Measurements on bulk Pt3In (Cu3Au type, Pm-3m) find a band gap of 0 eV (a metal, no gap). When the (0001) facet of Pt3In intermetallic (P6_3/mmc) (4.6 Å thick) is calculated with HSE, the calculated band gap is 0.00 eV.
We ran PET-MAD-S 1.6 (machine-learned potential) on Ga on the Zn site (Ga_Zn) in As4BeSi2Zn (I-4) (1/4 substitution) and found that its substitution energy is 0.21 eV.